OH-terminated amorphous HfO₂ (6.7 OH nm⁻²), reaction O-[C4H12NSi]* + HfCp(OMe)3 → O-Hf(C5H5)(OMe)2* + [C4H12NSi]OMe (HfCp(OMe)3 = (cyclopentadienyl)trimethoxohafnium) at a full inhibitor layer of bis(dimethylamino)dimethylsilane (bound by SiMe2(NMe2)2 + H* → SiC4H12N* + C2H7N; 1.7 per nm²), less one molecule per cell,, 1.19 nm² periodic slab model / r²SCAN+rVV10 (remark: not checked against measurements; one patch of a glass that a learned potential made) / energy of the transition state with respect to the separated reactants: -0.13 eV / energy barrier with respect to the adsorbed state: 1.91 eV / energy of the adsorbed products relative to the separated reactants: -0.42 eV / reaction energy from the separated reactants to the separated products: 0.60 eV
clean Ru(0001) surface, reaction Ta(NMe2)5 → Ta(NMe2)4* + NMe2* (Ta(NMe2)5 = pentakis(dimethylamido)tantalum) at a full inhibitor layer of aniline (bound by aniline → C6H6N* + ½ H2; 1.9 per nm²), 1.57 nm² periodic slab model / optB88-vdW//r²SCAN+rVV10 (remark: not checked against measurements) / energy of the transition state with respect to the separated reactants: 0.86 eV / energy barrier with respect to the adsorbed state: 2.09 eV / ETS(inhibited) − ETS(uninhibited), each at its best site: 2.41 eV
amorphous Si3N4 with 4.3 NH2 and 4.3 NH per nm², reaction [C11H19O2]* + Mo(CO)6 → [C11H19O2]Mo(CO)5* + CO at a full inhibitor layer of 2,2,6,6-tetramethyl-3,5-heptanedione (enol) (bound by Hthd + NH2* → C11H19O2* + NH3; 1.7 per nm²), 1.16 nm² cell / r²SCAN+rVV10 (remark: not checked against measurements; its edge-sharing tetrahedra may be unusually reactive; one patch of a glass that a learned potential made; the slab has a lower form) / energy of the transition state with respect to the separated reactants: 1.57 eV / energy barrier with respect to the adsorbed state: 2.00 eV / energy of the adsorbed products relative to the separated reactants: 1.18 eV / reaction energy from the separated reactants to the separated products: 1.20 eV
clean Mo(110) surface, reaction Hf(NMe2)4 → Hf(NMe2)3* + NMe2* (Hf(NMe2)4 = tetrakis(dimethylamido)hafnium) at a full inhibitor layer of aniline (bound by aniline → C6H6N* + ½ H2; 2.6 per nm²), 1.54 nm² periodic slab model / optB88-vdW//r²SCAN+rVV10 (remark: not checked against measurements; from a constrained structure, not a true saddle) / energy of the transition state with respect to the separated reactants: 2.23 eV / energy barrier with respect to the adsorbed state: 3.26 eV / ETS(inhibited) − ETS(uninhibited), each at its best site: 4.99 eV
amorphous Al2O3 with 7.2 OH per nm², reaction O-H* + Mo(NMe2)4 → O-Mo(NMe2)3* + HNMe2 (Mo(NMe2)4 = tetrakis(dimethylamido)molybdenum) at a full inhibitor layer of bis(dimethylamino)dimethylsilane (bound by SiMe2(NMe2)2 + H* → SiC4H12N* + C2H7N; 1.8 per nm²), less one molecule per cell,, 1.11 nm² cell / optB88-vdW//r²SCAN+rVV10 (remark: not checked against measurements; an unconfirmed saddle; one patch of a glass that a learned potential made; the slab has a lower form) / energy of the transition state with respect to the separated reactants: -0.99 eV / ETS(inhibited) − ETS(uninhibited), each at its best site: 0.25 eV
bare TiN(100), reaction Mo(C6H6)2 → C12H11Mo* + H* (by C-H scission, with the H going to the surface's N), 1.16 nm² cell / rev-vdW-DF2//r²SCAN+rVV10 (remark: r2SCAN+rVV10 missed its lab check on barriers; a structure isn't fully relaxed) / energy of the transition state with respect to the separated reactants: 0.44 eV
methylated a-SiO₂ representing SiOCH, with surface densities of 2.8 nm⁻² for Si-CH₃ and 1.4 nm⁻² for OH, reaction O-[C3H9Si]* + Ta(NtBu)(NMe2)3 → O-Ta(NtBu)(NMe2)2* + [C3H9Si]NMe2 (Ta(NtBu)(NMe2)3 = (tert-butylimido)tris(dimethylamido)tantalum) at a full inhibitor layer of (dimethylamino)trimethylsilane (bound by SiMe3(NMe2) + H* → SiC3H9* + C2H7N; 0.7 per nm²), 1.45 nm² periodic slab model / r²SCAN+rVV10 (remark: not checked against measurements; from a constrained structure, not a true saddle; one patch of a glass that a learned potential made; the slab may have a lower form) / energy of the transition state with respect to the separated reactants: 0.79 eV / energy barrier with respect to the adsorbed state: 1.72 eV
OH-terminated amorphous TiO₂ (4.1 OH nm⁻²), reaction [C4H9S]* + Ru(EtCp)2 → EtCp* + [C4H9S]Ru(EtCp) (Ru(EtCp)2 = bis(ethylcyclopentadienyl)ruthenium) at a full inhibitor layer of butanethiol (bound by BuSH + OH* → C4H9S* + H2O; 2.7 per nm²), less one molecule per cell,, 1.46 nm² periodic slab model / HSE06-D3(BJ)//r²SCAN+rVV10 (remark: not checked against measurements; a higher saddle may lie on the way; from a constrained structure, not a true saddle; one patch of a glass that a learned potential made; the constraint may raise the top; the products lie above the transition state) / energy of the transition state with respect to the separated reactants: 1.35 eV
low-k organosilicate glass (SiCOH) with a 1:1 CH3:Si ratio (Si₂₂C₂₂O₃₃H₆₆ supercell), reaction Si-O + H2 → Si-H + H-O of one molecule with one Si-O bond, 3-bond average, typical sites / rev-vdW-DF2 on r²SCAN+rVV10 geometries (remark: barely checked against measurements; the glass is a bond-switching model; probably about 0.2 eV too low, to judge by coupled cluster on molecules) / relative TS energy ΔETS (w.r.t. the gas-phase reactant and guest-free glass): 2.60 eV / activation energy relative to the molecule's lowest-energy state next to the bond: 2.53 eV
clean W(110) surface, reaction [C2H3O2]* + Mo(PhEt)2 → [C2H3O2]Mo(PhEt)* + PhEt (Mo(PhEt)2 = bis(ethylbenzene)molybdenum) at a full inhibitor layer of acetic acid (bound by AcOH → C2H3O2* + ½ H2; 7.4 per nm²), 1.48 nm² periodic slab model / rev-vdW-DF2//r²SCAN+rVV10 (remark: not checked against measurements; from a constrained structure, not a true saddle) / energy of the transition state with respect to the separated reactants: 1.43 eV / energy barrier with respect to the adsorbed state: 2.06 eV
clean Pt(111) surface, reaction MoCl5 → MoCl4* + Cl*, 1.07 nm² periodic slab model / RPBE//r²SCAN+rVV10 (remark: r2SCAN+rVV10 missed its lab check on barriers; its electronic state is in doubt) / energy of the transition state with respect to the separated reactants: -0.34 eV
clean Cu(111) surface, reaction Hf(NMe2)4 → Hf(NMe2)3* + NMe2* (Hf(NMe2)4 = tetrakis(dimethylamido)hafnium) at a full inhibitor layer of benzotriazole (bound by benzotriazole → C6H4N3* + ½ H2; 4.7 per nm²), 1.48 nm² periodic slab model / rev-vdW-DF2//r²SCAN+rVV10 (remark: not checked against measurements; a surface atom is drawn up, over an unknown barrier; from a constrained structure, not a true saddle) / energy of the transition state with respect to the separated reactants: 3.04 eV / energy barrier with respect to the adsorbed state: 3.63 eV